First-principles data

V$_3$Co$_{20}$B$_6$ in Fm$\bar{3}$m by DFT-r2SCAN -> largest atom-resolved magnetic moment 1.48 μ_B, magnetization 0.90 T, magnitude of the spin polarisation of the Fermi-level density of states 50 %
CuCmO$_2$ in P6$_3$/mmc by r2SCAN+U -> largest atom-resolved magnetic moment 6.40 μ_B, magnetization 0.00 T, energetic preference for ferromagnetism over the lowest-lying alternative ordering -24 meV per magnetic atom
Co$_2$Fe$_4$TeSe$_5$ in Pm by DFT-r2SCAN -> largest atom-resolved magnetic moment 3.13 μ_B, magnetization 0.00 T
Fe4Ni6Pt3 in I-43m by DFT-r2SCAN -> largest atom-resolved magnetic moment 3.17 μ_B, magnetization 1.28 T, magnitude of the spin polarisation of the Fermi-level density of states 71 %, energetic preference for ferromagnetism over the lowest-lying alternative ordering 49 meV per magnetic atom
Ti2NTe2 in I4/mmm by r2SCAN+D4 (remark: the magnetic order is undecided) -> largest atom-resolved magnetic moment 0.27 μ_B, magnetization 0.08 T, magnitude of the spin polarisation of the Fermi-level density of states 65 %, energetic preference for ferromagnetism over the lowest-lying alternative ordering 1 meV per magnetic atom
Sr$_2$AgCu$_2$V$_3$O$_{12}$ in I4$_1$/a by DFT-r2SCAN (remark: the magnetic order is undecided) -> largest atom-resolved magnetic moment 0.68 μ_B, magnetization 0.00 T, energetic preference for ferromagnetism over the lowest-lying alternative ordering 0.0 meV per magnetic atom
Na7As in P4/mmm by DFT-r2SCAN (remark: the magnetic order is undecided) -> largest atom-resolved magnetic moment 0.09 μ_B, magnetization 0.04 T, magnitude of the spin polarisation of the Fermi-level density of states 2 %
LiCoPd2 in P-6m2 by DFT-r2SCAN -> largest atom-resolved magnetic moment 2.13 μ_B, magnetization 0.49 T, magnitude of the spin polarisation of the Fermi-level density of states 55 %
Fe5O7 in F-43m by r2SCAN+U -> largest atom-resolved magnetic moment 3.98 μ_B, magnetization 1.04 T, energetic preference for ferromagnetism over the lowest-lying alternative ordering -157 meV per magnetic atom
Ni$_8$Mn$_4$OS$_{11}$ in P6$_3$mc by DFT-r2SCAN -> largest atom-resolved magnetic moment 4.11 μ_B, magnetization 0.00 T, energetic preference for ferromagnetism over the lowest-lying alternative ordering -183 meV per magnetic atom
UNbO$_5$ in Pbcm by DFT-r2SCAN -> largest atom-resolved magnetic moment 0.87 μ_B, magnetization 0.00 T, energetic preference for ferromagnetism over the lowest-lying alternative ordering -10 meV per magnetic atom
Mn2PdAl2B2 in Cmmm by DFT-r2SCAN -> largest atom-resolved magnetic moment 2.52 μ_B, magnetization 0.00 T, magnitude of the spin polarisation of the Fermi-level density of states 0.00 %, energetic preference for ferromagnetism over the lowest-lying alternative ordering -98 meV per magnetic atom
TiSe in R$\bar{3}$m by DFT-r2SCAN -> largest atom-resolved magnetic moment 0.99 μ_B, magnetization 0.00 T, magnitude of the spin polarisation of the Fermi-level density of states 0.00 %, energetic preference for ferromagnetism over the lowest-lying alternative ordering -40 meV per magnetic atom
CuNi3O4 in Cmmm by r2SCAN+U (remark: the magnetic order is undecided) -> largest atom-resolved magnetic moment 1.66 μ_B, magnetization 0.00 T
MnCrSe$_2$ in C2/m by DFT-r2SCAN -> largest atom-resolved magnetic moment 4.35 μ_B, magnetization 0.00 T, energetic preference for ferromagnetism over the lowest-lying alternative ordering -112 meV per magnetic atom
GdB$_3$O$_6$ in P$\bar{1}$ by DFT-r2SCAN -> largest atom-resolved magnetic moment 6.86 μ_B, magnetization 0.00 T, energetic preference for ferromagnetism over the lowest-lying alternative ordering -1.3 meV per magnetic atom